First-principles data

Compound	Case	Theory	Remark	Result
glassy In₂O₃	In atom (with a share of the trapped electrons; neighbours O at 2.12, 2.17, 2.23 and 2.30 Å; nearest metal In at 3.02 Å; 2.59 Å from the defect) at interstitial H (charge -1; as a hydroxyl; nearest metals In at 2.6 Å, In at 2.7 Å, In at 2.7 Å, In at 2.8 Å and In at 2.9 Å)	r²SCAN	such values missed their lab check, which had only other elements; a learned potential made the glass; it may ionize in a larger cell; metals trap two of the electrons, and in HSE06 such forms are almost never as stable as charge +1	¹¹⁵In nuclear quadrupole coupling constant (C_Q) -195 MHz; asymmetry parameter η of the electric field gradient tensor 0.63
a-InGaZnO₄ cooled at a rate of 270 × 10¹² K/s	In atom (with a share of the trapped electrons; neighbours O at 2.08, 2.14, 2.26, 2.31 and 2.51 Å; nearest metal Zn at 2.89 Å; 1.88 Å from the defect) at an O vacancy (charge 0; the missing O was bonded to 2 In and 2 Zn; nearest metals Zn at 1.5 Å, Zn at 1.9 Å, In at 1.9 Å, In at 2.4 Å and Ga at 3.5 Å)	HSE06 on r2SCAN geometries	such values missed their lab check, which had only other elements; a learned potential made the glass	¹¹⁵In nuclear quadrupole coupling constant (C_Q) 329 MHz; asymmetry parameter η of the electric field gradient tensor 0.68
amorphous InGaZnO_x (In/Ga/Zn molar ratio 2/1/1)	In atom (neighbours O at 2.04, 2.07, 2.07 and 2.12 Å; nearest metal Zn at 3.23 Å; 2.21 Å from the defect) at an O vacancy (charge +2; the missing O was bonded to 3 In and 1 Zn; nearest metals In at 2.2 Å, In at 2.6 Å, Zn at 2.7 Å, In at 2.7 Å and In at 3.3 Å)	HSE06 on r2SCAN geometries	such values missed their lab check, which had only other elements; a learned potential made the glass; includes a lasting rearrangement of the glass	¹¹⁵In nuclear quadrupole coupling constant (C_Q) 313 MHz; asymmetry parameter η of the electric field gradient tensor 0.27
amorphous In-Ga-Zn oxide (In:Ga:Zn = 3:1:1)	In atom (with a share of the trapped electrons; neighbours O at 2.10, 2.16, 2.27 and 2.47 Å; nearest metal Zn at 2.61 Å; 3.24 Å from the defect) at interstitial H (charge -1; as a hydroxyl; nearest metals In at 2.7 Å, In at 2.8 Å, In at 2.9 Å, In at 3.0 Å and Zn at 3.1 Å)	LAK on r2SCAN geometries	such values missed their lab check, which had only other elements; a learned potential made the glass; metals trap two of the electrons, and in HSE06 such forms are almost never as stable as charge +1; includes a lasting rearrangement of the glass	¹¹⁵In nuclear quadrupole coupling constant (C_Q) -414 MHz; asymmetry parameter η of the electric field gradient tensor 0.15
amorphous InGaZnO_x (In/Ga/Zn molar ratio 4/1/1)	In atom (bonded to 6 O; 3.72 Å from the defect) at an O vacancy (charge +2; the missing O was bonded to 3 In and 1 Zn; nearest metals Zn at 2.1 Å, In at 2.4 Å, In at 2.7 Å, In at 2.8 Å and Ga at 3.2 Å)	r²SCAN	such values missed their lab check, which had only other elements; a learned potential made the glass; includes a lasting rearrangement of the glass	¹¹⁵In nuclear quadrupole coupling constant (C_Q) 192 MHz; asymmetry parameter η of the electric field gradient tensor 0.59
amorphous InGaZnO_x (In/Ga/Zn molar ratio 4/2/3)	In atom (bonded to 6 O; 3.13 Å from the defect) at interstitial H (charge -1; as a hydroxyl; nearest metals Zn at 2.3 Å, Zn at 2.3 Å, Zn at 2.5 Å, In at 2.7 Å and In at 3.1 Å)	HSE06 on r2SCAN geometries	such values missed their lab check, which had only other elements; a learned potential made the glass; it may ionize in a larger cell; metals trap two of the electrons, and in HSE06 such forms are almost never as stable as charge +1	¹¹⁵In nuclear quadrupole coupling constant (C_Q) 224 MHz
amorphous InGaZnO_x (In/Ga/Zn molar ratio 3/1/2)	In atom (bonded to 6 O; 3.52 Å from the defect) at an O vacancy (charge 0; the missing O was bonded to 1 In, 1 Ga and 2 Zn; nearest metals Ga at 1.7 Å, Zn at 1.8 Å, Zn at 1.9 Å, In at 2.6 Å and Ga at 3.3 Å)	r²SCAN	such values missed their lab check, which had only other elements; a learned potential made the glass	¹¹⁵In nuclear quadrupole coupling constant (C_Q) 279 MHz; asymmetry parameter η of the electric field gradient tensor 0.38
amorphous In-Ga-Zn oxide (In:Ga:Zn = 5:1:3)	In atom (bonded to 5 O; to 6 O without the defect; 2.56 Å from the defect) at an O vacancy holding two H (charge +2; as one H on metal and a hydroxyl; the missing O was bonded to 3 In and 1 Zn; nearest metals In at 2.0 Å, In at 2.5 Å, In at 2.6 Å, Zn at 2.6 Å and In at 3.6 Å)	HSE06 on r2SCAN geometries	such values missed their lab check, which had only other elements; a learned potential made the glass	¹¹⁵In nuclear quadrupole coupling constant (C_Q) -102 MHz